diamond (carbon), B on a lattice site paired with Si on a lattice site (BC–SiC), charge 0, spin 1/2, about C3v symmetry, nucleus: C with 4 C at 1.53 to 1.54 Å, 4.8 Å from the atom with the most spin, mean of 3 alike; HSE; principal ¹³C hyperfine value (smallest in size) 2.24 MHz; principal ¹³C hyperfine value (middle in size) 2.28 MHz; principal ¹³C hyperfine value (largest in size) 5.07 MHz; core-polarization part of the isotropic ¹³C hyperfine coupling -0.85 MHz